{"compound": "monoclinic HfO2", "space_group": "P21/c", "system": "La on Hf's site next to Nb on Hf's site, charge +2, spin 1, about C1 symmetry, nucleus: Hf with 7 O at 2.00 to 2.42 Å, 7.44 Å from the atom with the most spin", "method": "HSE", "remark": "the isotropic part lacks core polarization", "isotropic component of the ¹⁷⁷Hf hyperfine tensor [MHz]": -12.6, "¹⁷⁷Hf anisotropic hyperfine parameter b (A∥ = a + 2b) [MHz]": 0.51}
{"compound": "gas-phase ligand exchange SnCl2 + SiH3N(CH3)2 → Sn(N(CH3)2)Cl + SiH3Cl", "method": "collision-limit rate theory on CCSD(T)//ωB97X-D3(BJ)", "remark": "not checked against measurements; no saddle was found, and the real rate may be far lower", "log10 rate constant (upper bound, cm3 molecule-1 s-1, 100 °C, high-P limit)": -13.4, "log10 rate constant (upper bound, cm3 molecule-1 s-1, 200 °C, high-P limit)": -12.7, "log10 rate constant (upper bound, cm3 molecule-1 s-1, 300 °C, high-P limit)": -12.3, "log10 rate constant (upper bound, cm3 molecule-1 s-1, 400 °C, high-P limit)": -11.9}
{"compound": "α-PdCl₂ (110) surface", "system": "reaction Pd* + 2 Cl* + CH3CN(g) → Pd vacancy + PdCl2(CH3CN)(g) at a top Pd atom (originally bonded to 4 Cl), cell area 1.55 nm²", "method": "RPBE//r2SCAN+rVV10", "remark": "not checked against measurements", "energy of the overall reaction per atom removed [eV]": 1.35}
{"compound": "β-Si3N4(10-10) with 4.5 NH2 and 4.5 NH per nm²", "system": "etch step (*N)2Si(OH)2 + H2O(g) + H2O(g) → (*N)Si(OH)3 + *NH + H2O(g) (H2O breaking the Si-N back bond, with a second H2O as the proton's relay; once the site has reacted with 1 H2O), 1.32 nm² cell", "method": "HSE06-D3(BJ)//r2SCAN+rVV10 with a ωB97M-V cluster correction", "remark": "not checked against measurements; a better way to the gas may need less", "desorption energy E_des of the volatile product [eV]": 0.46}
{"compound": "amorphous In-Ga-Zn-O (In:Ga:Zn = 1:4:1)", "system": "O atom (bonded to 3 Ga at 1.86 to 1.95 Å), pristine, quenched model 4", "method": "r²SCAN", "remark": "such values missed their lab check; a learned potential made the glass", "¹⁷O C_Q [MHz]": 4.20, "electric field gradient asymmetry parameter": 0.45}
{"compound": "an O vacancy near the interface of amorphous HfO2 on monolayer WSe2", "system": "5.2 Å into the amorphous HfO2 from interface 1, at a site bonded to 4 Hf", "method": "r2SCAN+rVV10", "remark": "one site in one model; a metastable level in HSE06; a nearby site is lower; a lower state of another sort isn't counted; a lower structure may be missing; the same calculation in HSE06 missed its lab check", "CTL (+2/+1) referenced to the VBM of single-layer WSe₂ [eV]": 0.92}
{"compound": "SiCl adsorbed on Ni-terminated δ-Ni2Si(100) (axes b < a < c) precovered with 9.6 SiCl per nm²", "system": "A = 1.05 nm²", "method": "rev-vdW-DF2", "remark": "the surface itself rearranges; the layer rearranges into a higher form than its reference, and a lower one may exist; an adsorbed state may be short-lived", "net QTAIM charge on the adsorbate [e]": 0.41, "work-function difference between the surface with and without the adsorbate [eV]": -0.19, "highest-frequency harmonic mode of the adsorbate [1/cm]": 535}
{"compound": "amorphous Ga-Zn oxide (Ga:Zn = 5:1)", "system": "O atom (bonded to 3 Ga at 1.87 to 2.06 Å), defect-free, quenched sample 3", "method": "r²SCAN", "remark": "such values missed their lab check; a learned potential made the glass", "¹⁷O C_Q [MHz]": 4.99, "electric field gradient asymmetry parameter": 0.10}
{"compound": "Ta₂AlC (tantalum aluminum carbide)", "space_group": "#194", "system": "niobium diffusing by the vacancy mechanism, on the Al sublattice, in a pair with one Al vacancy", "method": "PBEsol on r2SCAN geometries", "remark": "the same calculation in r2SCAN missed its lab check; diffusion in real samples may be far faster", "activation energy of diffusion with equilibrium vacancies, referenced to bulk Al [eV]": 4.29}
{"compound": "amorphous In-Ga-Zn-O (In:Ga:Zn = 2:1:3)", "system": "Ga atom (bonded to 4 O; 3.46 Å from the defect) at interstitial H (charge -1; as a hydroxyl; nearest metals Zn at 2.3 Å, Zn at 2.3 Å, Zn at 2.5 Å, Zn at 2.6 Å and Zn at 2.8 Å)", "method": "LAK on r2SCAN geometries", "remark": "such values missed their lab check; a learned potential made the glass; metals trap two of the electrons, and in HSE06 such forms are almost never as stable as charge +1; includes a lasting rearrangement of the glass", "gallium-71 quadrupolar coupling C_Q [MHz]": 7.4}
{"compound": "3C-SiC", "space_group": "#216", "system": "cobalt incorporated on the carbon sublattice (Co_C), off-site Co (Co_i-vacancy-like), q = +2, spin moment 1 μ_B per defect, n_def = 1×10²⁰ cm⁻³, carrier scattering not included", "method": "PBEsol (partly with r2SCAN force constants) + T-matrix and Boltzmann transport", "remark": "the same calculation in r2SCAN missed its lab check on dopants that give free carriers; the defect's scattering is probably a little low; leaves out scattering by the defect's spin or reorientation; from a small supercell, whose images affect the defect strongly; the force constants are rough; sensitive to a small gap between the defect's levels", "mean phonon relaxation rate due to defect scattering at 2 THz [ns⁻¹]": 1.3, "mean phonon relaxation rate due to defect scattering at 3 THz [ns⁻¹]": 22, "mean phonon relaxation rate due to defect scattering at 4 THz [ns⁻¹]": 180, "mean phonon relaxation rate due to defect scattering at 6 THz [ns⁻¹]": 200, "mean phonon relaxation rate due to defect scattering at 8 THz [ns⁻¹]": 190, "mean phonon relaxation rate due to defect scattering at 12 THz [ns⁻¹]": 180}
{"compound": "glassy La₂Hf₂O₇", "system": "reaction Hf-O + HF → Hf-F + H-O of one molecule with one Hf-O bond, at one 2.03 Å bond between the attacked Hf (bonded to 6 O) and the leaving O (bonded to 1 Hf and 3 La, at 87°, 95° and 96° to the bond), selected for its low transition state", "method": "r2SCAN on r2SCAN+rVV10 geometries", "remark": "the same calculation in r2SCAN+rVV10 missed its lab check on reaction energies; a learned potential made the glass; other bonds change too; the search is unsure in glasses with a metal; the molecule falls apart with no barrier; the attacked bond doesn't fully break; the energy may include a settling of the glass", "overall reaction energy from the free gas molecule and guest-free glass to the product (negative if downhill) [eV]": -1.28}
{"compound": "a-HfO₂/a-SiO₂ stack", "system": "O atom (bonded to 1 Si at 1.61 Å and 1 Hf at 2.02 Å with an angle of 149°; 3.3 Å from the defect's centre; 0.2 Å into the amorphous SiO2 from the interface) at interstitial O (charge 0; 0.3 Å into the amorphous HfO2 from the interface) in a stack", "method": "r2SCAN ΔSCF on HSE06 geometries", "remark": "atoms' shifts narrowly missed their lab check; one small model of the interface; a lower structure may be missing", "O 1s core-level shift relative to the same atom in the defect-free structure [eV]": -0.06}
{"compound": "gas-phase addition MoO2(acac)2 + BH3 → MoH(O)(BH2O)(acac)2", "system": "acac: acetylacetonate", "method": "PBE0-D3(BJ)//ωB97X-D3(BJ)", "remark": "not checked against measurements", "molar reaction enthalpy Δ_rH at T = 298 K [kJ mol⁻¹]": -61.7}
{"compound": "SiHCl₃(ads) → SiHCl₂(ads) + Cl(ads) on Si-terminated NiSi₂(111), CH₂CHCH₂-precovered at 5.2 nm⁻²", "system": "A = 1.15 nm²", "method": "RPBE//rev-vdW-DF2", "remark": "the layer has a lower arrangement that the search missed; the surface itself rearranges; the search may have missed a lower arrangement of the layer; the barrier may be too low, as DFT didn't follow the whole path", "apparent activation barrier, referenced to the gas-phase reactant [eV]": 3.16}
{"compound": "amorphous In-Ga oxide (In:Ga = 2:1)", "system": "In atom (bonded to 6 O; 2.93 Å from the defect) at interstitial H (charge -1; as a hydroxyl; nearest metals Ga at 2.5 Å, In at 2.5 Å, In at 2.9 Å, In at 2.9 Å and Ga at 2.9 Å)", "method": "r²SCAN", "remark": "such values missed their lab check, which had only other elements; a learned potential made the glass; metals trap two of the electrons, and in HSE06 such forms are almost never as stable as charge +1; includes a lasting rearrangement of the glass", "quadrupole coupling constant C_Q of ¹¹⁵In [MHz]": 263, "electric field gradient asymmetry parameter": 0.67}